When the (011) surface plane of PdNd₂O₄ (space group Cmce) is calculated with DFT (r2SCAN) (remark: may be polar), the surface energy is 1.36 J/m2.

We ran rev-vdW-DF2 on ZnCd₂MgTe₄ (space group I-4) and found that its energy of formation is -0.51 eV/atom.